Simulation summary

[MACE-MPA-0 (machine-learned potential)] Zr2MoN3 (zirconium molybdenum nitride) (#12), neutral nitrogen vacancy defect (Vac_N) (site 2 of 4), 36-atom cell, chemical potentials of the pure elements: defect formation enthalpy ΔHf = 1.73 eV
[DFT (r2SCAN)] YZn2Al2 (I4/mmm), In substituting for Al, 25% In: lattice constant a = 4.122 angstrom, unit-cell edge length c = 11.10 angstrom, average of the 8 shortest interatomic distances from the doping site = 2.790 angstrom, ΔV/V (per-atom volumes) = 3.946 %
[HISS] Sc4GaC2Bi (P-6m2), (11-20) surface, 8.4 Å film: vacuum work function = 2.71 eV
[PET-MAD-S 1.6 (machine-learned potential)] Ru2RhPt (P4mm): Voigt–Reuss–Hill shear modulus = 140.4 GPa, E_Hill = 356.6 GPa, elastic modulus C11 = 493.4 GPa, elastic modulus C12 = 107.9 GPa, elastic modulus C13 = 181.2 GPa, elastic modulus C33 = 395.9 GPa
[hybrid DFT (HSE06)] Ta2WMoN4 (P2/m), neutral Mo vacancy, 32-atom cell, from the pure elements (remark: doubtful: it includes the strain energy of another functional's geometry): defect formation enthalpy ΔHf = 0.67 eV
[mBJ] ScSi2TaO8 (#119): hole effective mass mh* harmonically averaged over directions = 2.815 mₑ
[DFT-PBEsol] Zn2AgF5 (zinc silver fluoride) (#63): incompressibility = 74 GPa
[HSEsol] NaAcPb2S4 (sodium actinium lead sulfide) (#139), (100)-oriented surface, thickness t = 14.8 Å (remark: doubtful: it includes the strain energy of another functional's geometry): surface energy γ = 0.36 J/m²
[hybrid DFT (HSE06)] V-Mo-Mn compound V2MoMn (#225), substitutional titanium on the vanadium site (Ti_V), 25% Ti doping: density of states within about 0.4 eV of the Fermi energy = 0.643 states/eV per atom
[DFT (r2SCAN)] PdGaO2 (palladium gallium oxide) (#194), neutral hydrogen interstitial (H_i), 32-atom supercell: largest host-atom relaxation distance = 0.058 angstrom
[DFT (r2SCAN)] Li3CeSb2 (lithium cerium antimonide) (#164), (10-10)-oriented surface, thickness t = 7.9 Å: largest single-site spin moment (m_max) = 1.045 μB
[rVV10] 2H-WSe2 (#194), substitutional germanium on the tungsten site (Ge_W), 1/18 substitution (remark: doubtful): substitution energy E_sub = 3.56 eV
[DFT (r2SCAN)] Ba-Ca compound Ba5Ca (#189): average volume per atom = 61.4 Å³ per atom
[HISS] In2S3 (indium sulfide) (#11), (100)-oriented surface, thickness t = 12.4 Å: ionization energy = 8.01 eV
[DFT (r2SCAN)] ReSeTe, substitutional arsenic on the selenium site (As_Se) (site 1 of 2) in a sheet, 1/12 substitution (remark: doubtful): vacuum work function = 4.93 eV
[SevenNet-l3i5 (machine-learned potential)] Ba2LuScAu2Te6 (#12): ΘD (elastic) = 131.4 K
[hybrid DFT (HSE06)] Y4ScAlO9 (P21/c): calculated band gap = 5.46 eV
[MACE-MPA-0+D3(BJ) (machine-learned potential)] BeCN2 (#122), (110)-oriented surface, thickness t = 8.1 Å: surface energy γ = 0.20 J/m²
[hybrid DFT (HSE06)] In5GaSb6 (indium gallium antimonide) (#5), (100)-oriented surface, thickness t = 13.7 Å: calculated band gap = 1.01 eV
[BEEF-vdW] NbW6CN6 (P3m1) (remark: doubtful: it includes the strain energy of another functional's geometry): ΔEf = -0.20 eV atom⁻¹
[r2SCAN+rVV10] MoCo3Si5 (molybdenum cobalt silicide) (#156), (11-20)-oriented surface, thickness t = 7.5 Å: density of states within about 0.2 eV of the Fermi energy = 0.455 states/eV per atom
[DFT (r2SCAN)] YbRh2Si2 (ytterbium rhodium silicide) (#139), neutral silicon on the rhodium site (Si_Rh), 25-atom supercell: avg. 1NN radial relaxation around the defect (+ outward, − inward) = 0.068 angstrom, largest host-atom relaxation distance = 0.071 angstrom
[SevenNet-0 (machine-learned potential)] La-Cu-Al compound LaCu4Al (#65): average volume per atom = 16.5 Å³ per atom
[DFT (r2SCAN)] Mg-Ir-Rh-Sn compound Mg3Ir2RhSn3 (#189): lattice constant a = 7.538 angstrom, unit-cell edge length c = 3.268 angstrom
[PET-OMat-S (machine-learned potential)] Nb2Mo2S3Se5 (#156), substitutional antimony on the selenium site (Sb_Se) (site 2 of 5), 1/15 substitution (remark: doubtful: it includes the strain energy of another functional's geometry): substitution energy E_sub = 1.41 eV
[DFT (r2SCAN)] Mn-Al compound MnAl (#221), substitutional tungsten on the aluminum site (W_Al), 12.5% W doping: density of states within about 0.4 eV of the Fermi energy = 0.549 states/eV per atom, spin polarization near the Fermi level = -32.85 %, total spin moment per cell = 25.53 μB, largest single-site spin moment (m_max) = 3.433 μB
[DFT (r2SCAN)] InGaN2 (Cm), C substituting for N (site 8 of 8), 1 in 16: lattice constant a = 22.63 angstrom, cell parameter along the b axis = 3.354 angstrom, unit-cell edge length c = 5.868 angstrom, average of the 4 shortest interatomic distances from the doping site = 2.046 angstrom, ΔV/V (per-atom volumes) = 0.667 %
[optPBE-vdW] CaSn2S3 (calcium tin sulfide) (#139), (110)-oriented surface, thickness t = 5.7 Å: conduction band minimum below the vacuum level = 2.70 eV
[DFT-PBEsol] monazite LaCrO4, substitutional chlorine on the oxygen site (Cl_O) (site 1 of 4), 1/16 substitution: density of states within about 0.4 eV of the Fermi energy = 0.354 states/eV per atom, spin polarization near the Fermi level = 96.77 %, total spin moment per cell = 5 μB, largest single-site spin moment (m_max) = 1.373 μB
[DFT-PBEsol] Cd2TaPd9 (P4/mmm): average volume per atom = 15.3 Å³ per atom
[r2SCAN+SOC] Ca2PtP (calcium platinum phosphide) (#38), (010)-oriented surface, thickness t = 8.6 Å: density of states within about 0.2 eV of the Fermi energy = 0.461 states/eV per atom
[DFT (r2SCAN)] Ti-Al compound Ti4Al5 (#139), neutral aluminum vacancy defect (Vac_Al) (next to 6 Al and 6 Ti), 27-atom supercell: density of states within about 0.4 eV of the Fermi energy = 0.738 states/eV per atom